Computed values

## Hf4NbS10 in C2/m
MS-B86bl results
density of states within about 0.4 eV of the Fermi level: 0.265 states/eV per atom

## Sr2In in P31m, Hg substitutional on In (6-fold site), 1-in-9 replacement
PBEsol results
density of states within about 0.4 eV of the Fermi level: 0.958 states/eV per atom

## AgCu2SbSe4 in I-42m, Sn substitutional on Sb, 1-in-4 replacement
r2SCAN results
density of states within about 0.4 eV of the Fermi level: 0.341 states/eV per atom

## Sn2Si2CGe3 in Cmm2, P substitutional on C (next to 4 Sn), 16.7% P substitution
optB88-vdW results
density of states within about 0.4 eV of the Fermi level: 0.093 states/eV per atom

## ZnIn4Ga5 in P1
PBEsol results
density of states within about 0.4 eV of the Fermi level: 0.394 states/eV per atom

## Mg9LaGa3 in P-1, Pb substitutional on Mg (12-fold site), 1-in-18 replacement
HSE06 results
density of states within about 0.4 eV of the Fermi level: 0.351 states/eV per atom

## Zr2InN in P6_3/mmc, S substitutional on N, 1-in-8 replacement
HSEsol results
density of states within about 0.4 eV of the Fermi level: 0.334 states/eV per atom

## damiaoite (PtIn2), Pb substitutional on Pt, 1-in-8 replacement
OFR2 results
density of states within about 0.4 eV of the Fermi level: 0.378 states/eV per atom

## CaY2In9 in P4/mmm
PBEsol results
density of states within about 0.4 eV of the Fermi level: 0.451 states/eV per atom

## Mn2Al in I4/mmm, Co substitutional on Mn, 1-in-18 replacement
optB88-vdW results
density of states within about 0.4 eV of the Fermi level: 0.882 states/eV per atom

## YCoSi in P4/nmm, Ti substitutional on Y, 1-in-8 replacement
PBEsol results
density of states within about 0.4 eV of the Fermi level: 0.799 states/eV per atom

## Au2CuSn3 in P21/m
HISS results
density of states within about 0.4 eV of the Fermi level: 0.296 states/eV per atom

## Hf3AlN in Cmcm
r2SCAN results
density of states within about 0.4 eV of the Fermi level: 0.459 states/eV per atom

## ordered AgSbSe2.5S0.5 in Cm
r2SCAN results
density of states within about 0.4 eV of the Fermi level: 0.414 states/eV per atom
energy of mixing from AgSbSe3 and AgSbS3 in the C2/m structure: 1.496 meV/atom

## Cu6InSi in Pmm2, neutral vacant Cu site (site 1 of 4), 32-atom host supercell
optPBE-vdW results
density of states within about 0.4 eV of the Fermi level: 0.306 states/eV per atom

## TaPdCu4 in F-43m, W substitutional on Ta, 1-in-4 replacement
LDA results
remark: doubtful: the average over energy may be far from the value at the Fermi level itself, and can even change the other way
density of states within about 0.4 eV of the Fermi level: 0.489 states/eV per atom

## MgZr2As2 in P4/mbm, Ti substitutional on Zr, 1-in-12 replacement
r2SCAN results
density of states within about 0.4 eV of the Fermi level: 0.467 states/eV per atom

## ordered In0.5Ga0.5Sb in C222
r2SCAN results
density of states within about 0.4 eV of the Fermi level: 0.371 states/eV per atom

## Ba2FeBiO6 in I4/mmm, neutral H interstitial, 30-atom cell
vdW-DF2 results
remark: not the ground state
density of states within about 0.4 eV of the Fermi level: 0.372 states/eV per atom
spin polarisation near the Fermi level: -79.08 %
net spin moment of the cell: 7.959 μB
largest spin moment on one atom: 2.306 μB

## Pd2In in Pnma
r2SCAN results
density of states within about 0.4 eV of the Fermi level: 0.366 states/eV per atom

## Sc4PdAu2Ga in R-3m, neutral Pd-on-Au antisite defect, 32-atom host supercell
MS0 results
density of states within about 0.4 eV of the Fermi level: 0.583 states/eV per atom

## ZrMoN2 in Pnma, B substitutional on N (next to 3 Mo and 3 Zr), 1-in-16 replacement
HSEsol results
density of states within about 0.4 eV of the Fermi level: 0.192 states/eV per atom

## TaNbNi in Fmmm, Mn substitutional on Ni, 1-in-12 replacement
r2SCAN results
density of states within about 0.4 eV of the Fermi level: 0.926 states/eV per atom

## Co4W2Si3Ge in Amm2
PBEsol results
density of states within about 0.4 eV of the Fermi level: 0.748 states/eV per atom
shear modulus (Hill average): 75.43 GPa
Young's modulus (Hill average): 204.3 GPa
highest zone-centre vibration of the computed cell: 562.4 cm⁻¹
energy of mixing from Co2WSi2 and Co2WGe2 in the I4/mmm structure: 1.525 meV/atom
Poisson's ratio (Hill average): 0.354